DFT results

Q: What does hybrid DFT (HSE06) give for Pb6S2TeSe3 (C2)?
A: The calculated bandgap is 0.86 eV.

Q: What does hybrid DFT (HSE06) give for the (110) surface plane of SrPdTe (strontium palladium telluride) (I41md) (thickness t = 18.8 Å)?
A: The electron affinity is 3.06 eV.

Q: What does r²SCAN+rVV10 give for the (10-11) surface plane of Ni-Sn compound NiSn (P6/mmm) (thickness t = 8.3 Å)?
A: The electron work function is 4.76 eV.

Task: estimate the DFT (r2SCAN) result for the (101) surface plane of Y-Al compound Y8Al (I4/mmm) (thickness t = 8.7 Å).
Answer: electron work function 2.97 eV